First-principles data

We ran r²SCAN+D4 on KCs<sub>3</sub>I<sub>4</sub> (Cmmm, no. 65) and found that its ΔH<sub>f</sub> is -1.91 eV/atom. We ran r2SCAN meta-GGA on NbCaNO<sub>2</sub> (I4cm, no. 108) (remark: doubtful) and found that its hole eff. mass (directional harmonic avg.) is 0.508 m0. We ran PET-MAD-S 1.6 (machine-learned potential) on α-W<sub>2</sub>C (P-3m1, no. 164) and found that its ΔH<sub>f</sub> is 0.02 eV/atom. Experiment gives W2C (P-3m1) a formation enthalpy of -26.4 kJ/mol (298 K). We ran DFT (PBEsol) on GaInAg<sub>2</sub>SSe<sub>3</sub> (P1, no. 1) and found that its Voigt–Reuss–Hill shear modulus is 16.50 GPa, its Young's modulus (Voigt–Reuss–Hill average) is 44.84 GPa, its maximum zone-centre vibrational frequency of the computational cell is 319.6 cm⁻¹, its energy relative to the composition-weighted average of Ag<sub>2</sub>In<sub>2</sub>SSe<sub>3</sub> and Ag<sub>2</sub>Ga<sub>2</sub>SSe<sub>3</sub> in their C2 forms is 0.868 meV per atom, its ν<sub>H</sub> is 0.359 and its polycrystalline longitudinal sound velocity is 3.658 km/s. When MgCdZn2Se4 (Amm2) is calculated with DFT (PBEsol), the transverse wave speed c<sub>T</sub> in a polycrystalline solid is 2.035 km/s and the elastic-constant Debye temperature T<sub>D</sub> is 233.7 K. We ran DFT (PBEsol) on Zn<sub>3</sub>PbTe<sub>2</sub>Se<sub>2</sub> (Cmm2, no. 35) and found that its effective mass of electrons is 0.24 m0. We ran HSE06 hybrid DFT on Sn<sub>8</sub>AuAg (C222, no. 21) (remark: doubtful: the cell and its end members may not have kept one structure) and found that its energy relative to the composition-weighted average of AuSn<sub>4</sub> and AgSn<sub>4</sub> in their Ccce forms is 0.646 meV per atom. When Cu<sub>2</sub>SrGeP (I4mm, no. 107) (on the lattice of SrPd2GeP) is calculated with HSE06 hybrid DFT, the theoretical bandgap energy is 0.00 eV. We ran HSE06 hybrid DFT on TaTiO<sub>4</sub> (I4<sub>1</sub>md, no. 109) and found that its ΔH<sub>f</sub> is -3.06 eV/atom. We ran HSE06 hybrid DFT on NiPt<sub>2</sub>Ba (R-3m, no. 166) and found that its lowest zone-center optical phonon frequency (negative if imaginary) is 27.00 cm⁻¹. We ran OFR2 on AuRu (Fddd, no. 70) and found that its DOS near E<sub>F</sub> (about ±0.4 eV) is 1.071 states/eV per atom. When ZnNa<sub>4</sub>As<sub>2</sub> (R-3m, no. 166) (-2.4% biaxial strain in the (0001) plane) is calculated with HSE06 hybrid DFT, the cell length a is 4.985 Å, the length of lattice vector c is 25.49 Å, the calculated density is 2.789 g/cm^3, the average nearest-neighbor distance is 2.685 Å, the minimum first-shell coordination distance d<sub>min</sub> of As is 2.301 Å and the longest As bond length in the first coordination shell is 2.301 Å.